Calculated properties

We ran a learned potential, which relaxed it where DFT didn't on Rb<sub>4</sub>Pb<sub>3</sub>P<sub>4</sub>S<sub>15</sub> (space group P1) and found that its volume after relaxation with a machine-learning potential only is 27.06 Å3/atom, its formation energy of the structure optimised solely with a machine-learnt potential is -0.736 eV atom⁻¹ and its E<sub>hull</sub> (ML potential only, no DFT relaxation) is 49 meV atom⁻¹.